{"compound": "monoclinic Ge1 S6 Sc2 Zn1", "space_group": "#14", "method": "r2SCAN meta-GGA", "magnetic moment per atom [μ_B/atom]": 0.00}
{"compound": "monoclinic Ag1 Ga3 Mg6", "space_group": "#11", "method": "r2SCAN meta-GGA", "magnetic moment per atom [μ_B/atom]": 0.00}
{"compound": "Hf11Ge2N10", "space_group": "P-3m1", "method": "r2SCAN meta-GGA", "magnetic moment per atom [μ_B/atom]": 0.00}
{"compound": "orthorhombic Cu1 Lu1 Mg3 S5", "space_group": "#63", "method": "r2SCAN meta-GGA", "magnetic moment per atom [μ_B/atom]": 0.00}
{"compound": "Ru3Ge", "space_group": "C2/m", "method": "DFT-LDA", "magnetic moment per atom [μ_B/atom]": 0.00}
{"compound": "cubic Bi1 K1 O3", "space_group": "#201", "method": "r²SCAN+rVV10", "magnetic moment per atom [μ_B/atom]": 0.00}
{"compound": "trigonal Cd1 Cl2", "space_group": "#164", "method": "HSE06+D3", "magnetic moment per atom [μ_B/atom]": 0.00}
{"compound": "orthorhombic Ba1 Ca1 Pd4 Si4", "space_group": "#51", "method": "r2SCAN meta-GGA", "magnetic moment per atom [μ_B/atom]": 0.00}
{"compound": "rhombohedral Al1 Fe1 O6 Sc2", "space_group": "#146", "method": "HSE06 hybrid DFT", "remark": "the magnetic order is undecided", "magnetic moment per atom [μ_B/atom]": 0.50}
{"compound": "monoclinic Cs8 Cu3 Li5 Te8", "space_group": "#6", "method": "HSE06+D3", "magnetic moment per atom [μ_B/atom]": 0.00}
{"compound": "TiFe24Zn7", "space_group": "Cm", "method": "r2SCAN meta-GGA", "remark": "the magnetic order is undecided", "magnetic moment per atom [μ_B/atom]": 1.95}
{"compound": "monoclinic Cs3 Cu1 S4 Se1 W1", "space_group": "#11", "method": "DFT (PBEsol)", "magnetic moment per atom [μ_B/atom]": 0.00}